{"compound": "C12H12Dy2N2O16", "space_group": "P-1", "method": "r²SCAN+rVV10", "C 2p orbital occupancy per atom": 2.2, "occupied C 2p band center relative to the valence band maximum [eV]": -5.59, "O 2p orbital occupancy per atom": 4.7, "occupied O 2p band center relative to the valence band maximum [eV]": -3.25}
{"compound": "YAuSi", "space_group": "Pmmm", "method": "DFT-r2SCAN", "bare conduction-electron plasma energy Ep [eV]": 4.39, "minimum principal-axis bare plasma energy ħω_p,min [eV]": 3.71, "first (lowest) plasmon energy [eV]": 13.82, "solar absorptance αs (opaque) [%]": 49, "daylight transmission at 10 nm thickness [%]": 34, "width of the photon-energy range with hyperbolic dispersion [eV]": 0.00}